First-principles data

Calculations on a neutral Sn interstitial in Pd3NiSn6 [P21/c] (40-atom cell) with DFT-PBEsol yield a N(E) within ~0.4 eV of EF of 0.398 states/eV per atom. With rev-vdW-DF2, we obtain for a 2D form of monoclinic Hf4SnS10 [C2/m] (2 layers) a cleavage energy of 0.32 J/m^2. With DFT-HSE06, we obtain for neutral V_N (site 2 of 4) in monoclinic Sc4InAlN6 [P2/m] (24-atom cell, from the pure elements) (remark: doubtful: it includes the strain energy of another functional's geometry) an energy of formation of 3.03 eV. Calculations on neutral V_Ga in cubic Ti3GaC [Pm-3m] (40-atom cell) with DFT-r2SCAN yield a N(E) within ~0.4 eV of EF of 0.669 states/eV per atom.